Calculated properties

- NaYSSe (space group R3m): optB88-vdW formation energy per atom -2.05 eV/atom
- Pd3Au2Sn3 (space group R-3m): rev-vdW-DF2 (remark: doubtful: it includes the strain energy of another functional's geometry) formation energy per atom -0.06 eV/atom